NaAg3HfS4 (space group #215), Hg substitutional on Na, 1 out of 4 by MGGAC => total spin magnetic moment of the cell 0.997 μB, highest spin moment of any atom 0.388 μB
BaCu2AgIn (space group #107) by SCAN+rVV10 (remark: doubtful: it includes the strain energy of another functional's geometry) => BaAg3In–BaCu3In mixing energy (I4mm endmembers as reference) -3.656 meV atom⁻¹
SrPt2O6 (space group #162), neutral Pt interstitial, 27-atom simulation cell, with respect to the elemental phases by DFT-PBEsol => defect formation energy -1.08 eV
Ti2Co4Al3 (space group #164), neutral Co vacancy (8-fold site), 36-atom simulation cell, with respect to the elemental phases by r2SCAN+rVV10 => defect formation energy 1.43 eV
CaZnSn (space group #216), (1 1 0) surface plane, d_slab = 7.0 Å by PET-MAD-S 1.6 (machine-learned potential) => surface energy 0.85 J/m2
La3RhNi2Sn3 (space group #189), (10-10) surface plane, d_slab = 6.4 Å by hybrid DFT (HSE06) => work function φ 2.58 eV
TaNb3Mo (space group #2), (0 1 0) surface plane, d_slab = 10.3 Å by HISS+SOC => theoretical band gap Eg 0.00 eV
stannite Cu2ZnSiS4 (space group #121) by BEEF-vdW => theoretical largest energy gap near the Fermi level 1.404 eV, theoretical energy separation between the highest filled and lowest empty states 1.404 eV [experiment: Cu2ZnSiS4 (α, orthorhombic): band gap = 3.04 eV]
NbWS3Se (space group #6), neutral Nb vacancy, 36-atom supercell by r2SCAN+D3(BJ) => mean outward relaxation of the nearest neighbours around the defect 0.062 Å, largest displacement of a host atom 0.149 Å
MgAu2Ga (space group #194), Al substitutional on Ga, 1 out of 8 by DFT-PBEsol => substitutional energy -0.37 eV
AgInSe2 (space group #166), (11-20) surface plane, d_slab = 3.9 Å by DFT (r2SCAN) => surface energy 0.18 J/m2
In3GaP4 (space group #160), Pb substitutional on In (site 2 of 6), 1 out of 18 by r2SCAN+rVV10 (remark: doubtful) => total spin magnetic moment of the cell 0.253 μB, highest spin moment of any atom 0.041 μB
Hg4Zn2Se3Te3 (space group P3m1), Cd substituting for Zn (next to 4 Se), 1 in 6 by sX-LDA => theoretical energy separation between the highest filled and lowest empty states 0.000 eV
Nb2Mo3 (space group #123), (1 1 0) surface plane, d_slab = 4.5 Å by DFT (r2SCAN) => work function φ 4.41 eV
Ta11Ru (space group #71), (0 0 1) surface plane, d_slab = 6.9 Å by SevenNet-0 (machine-learned potential) => surface energy 2.52 J/m2
V9Mo2 (space group #12) by MACE-MPA-0 (machine-learned potential) => E_f -0.06 eV atom⁻¹